DFT results

- SrIrIn4 [Pmma], r2SCAN structure, axes b < c < a: LAK + Boltzmann transport with a constant mean free path (remark: not checked against measurements) transverse orbital magnetoresistance Δρ/ρ (averaged over three axes, with field times mean free path at 100 T nm) 1.5 %, transverse orbital magnetoresistance Δρ/ρ (averaged over three axes, with field times mean free path at 1000 T nm) 49 %, longitudinal orbital magnetoresistance Δρ/ρ (averaged over three axes, with field times mean free path at 100 T nm) 0.47 %, longitudinal orbital magnetoresistance Δρ/ρ (averaged over three axes, with field times mean free path at 1000 T nm) 8.8 %
- CaSi2 [I41/amd], r2SCAN structure: LAK + Boltzmann transport with a constant mean free path (remark: not checked against measurements) transverse orbital magnetoresistance Δρ/ρ (averaged over three axes, with field times mean free path at 100 T nm) 2.2 %, transverse orbital magnetoresistance Δρ/ρ (averaged over three axes, with field times mean free path at 1000 T nm) 45 %, longitudinal orbital magnetoresistance Δρ/ρ (averaged over three axes, with field times mean free path at 100 T nm) 0.89 %, longitudinal orbital magnetoresistance Δρ/ρ (averaged over three axes, with field times mean free path at 1000 T nm) 17 %
- half-Heusler HfRuSb, r2SCAN structure: r2SCAN + Boltzmann transport with a constant mean free path (remark: not checked against measurements) transverse orbital magnetoresistance Δρ/ρ (averaged over three axes, with field times mean free path at 100 T nm) 0.50 %, transverse orbital magnetoresistance Δρ/ρ (averaged over three axes, with field times mean free path at 1000 T nm) 20 %, longitudinal orbital magnetoresistance Δρ/ρ (averaged over three axes, with field times mean free path at 100 T nm) 0.38 %, longitudinal orbital magnetoresistance Δρ/ρ (averaged over three axes, with field times mean free path at 1000 T nm) 14 %
- Pt8In2As [P4/mmm], r2SCAN structure: HSE06 + Boltzmann transport with a constant mean free path (remark: not checked against measurements) transverse orbital magnetoresistance Δρ/ρ (averaged over three axes, with field times mean free path at 100 T nm) 3.7 %, transverse orbital magnetoresistance Δρ/ρ (averaged over three axes, with field times mean free path at 1000 T nm) 79 %, longitudinal orbital magnetoresistance Δρ/ρ (averaged over three axes, with field times mean free path at 100 T nm) 1.7 %, longitudinal orbital magnetoresistance Δρ/ρ (averaged over three axes, with field times mean free path at 1000 T nm) 21 %